PdPt2I6 [Pnnm] by r2SCAN+rVV10 → ρ_calc 6.79 g/cm³, E_hull (compound itself excluded from the hull) 46 meV atom⁻¹, cohesive energy per atom 2.98 eV per atom
Fe₅V₂ [P6/mmm] by r²SCAN → ρ_calc 7.18 g/cm³, E_hull (compound itself excluded from the hull) 201 meV atom⁻¹, cohesive energy per atom 4.58 eV per atom, electronic DOS g(E_F) 1.14 per eV per atom
MnCa₂O₃Cl [P4/nmm] by r²SCAN → ρ_calc 3.61 g/cm³, E_hull (compound itself excluded from the hull) 20 meV atom⁻¹, cohesive energy per atom 5.20 eV per atom
2H-BaMnO3 [P63/mmc] by r²SCAN → ρ_calc 5.88 g/cm³, cohesive energy per atom 5.38 eV per atom; vs experiment: BaMnO3 (β, hexagonal, P63/mmc): density = 6.07 g/cm³ (pycnometry)
NaLiMgSi [F-43m] by r²SCAN → ρ_calc 1.89 g/cm³, E_hull (compound itself excluded from the hull) 43 meV atom⁻¹, cohesive energy per atom 2.40 eV per atom
PtBa₂Si₃ [P6/mmm] by GGA-PBE → ρ_calc 5.97 g/cm³, cohesive energy per atom 4.51 eV per atom, electronic DOS g(E_F) 0.45 per eV per atom
K2CoFeO4 [Pc] by r2SCAN+U → ρ_calc 3.42 g/cm³, E_hull (compound itself excluded from the hull) 15 meV atom⁻¹
Al₂Mg₃Bi₂Te₃ [Imm2] by r²SCAN → ρ_calc 4.65 g/cm³, E_hull (compound itself excluded from the hull) 38 meV atom⁻¹, cohesive energy per atom 2.97 eV per atom